formula & case & method & remark & ²H quadrupole coupling constant C_Q [MHz] & quadrupolar asymmetry parameter η$_Q$ \\
\hline
a-InGaZnO$_4$ & H atom (of a hydroxyl; nearest O at 0.975 and 1.80 Å; its O has Zn at 2.10 Å (which has 5 O), In at 2.12 Å (6 O), In at 2.25 Å (6 O)) at interstitial H (charge -1; as a hydroxyl; nearest metals Zn at 2.1 Å, Ga at 2.4 Å, In at 2.5 Å, Zn at 2.6 Å and Zn at 2.7 Å) & HSE06 on r2SCAN geometries & such values missed their lab check, which had only other elements; a learned potential made the glass; metals trap two of the electrons, and in HSE06 such forms are almost never as stable as charge +1; includes a lasting rearrangement of the glass & 0.249 & 0.11 \\